{"compound": "OV⁰ in 3C-SiC with back Ge at (+0.5, +0.5, 0)% strain", "method": "VASP (PBE, k-mesh)", "ZPL energy [eV]": 1.001, "Huang-Rhys coupling constant S": 1.21, "radiative lifetime [ns]": 80.8}
{"compound": "NV⁻ center in 3C-SiC under (+0.3, +0.3, +2)% strain", "method": "VASP (PBE, k-mesh)", "ZPL energy [eV]": 0.9373, "projection of the Stark dipole onto the z axis [D]": -0.338}
{"compound": "diamond NV⁻ colour centre with silicon in two cap positions", "method": "Our DFT code (r2SCAN)", "ZPL energy [eV]": 1.700, "Huang-Rhys coupling constant S": 2.49, "projection of the Stark dipole onto the z axis [D]": 1.80}
{"compound": "hBN with C on B(0,0) B(1,2) N(1,1) N(1,2)", "method": "ΔSCF with r2SCAN (spin-purified singlet)", "ZPL energy [eV]": 1.744}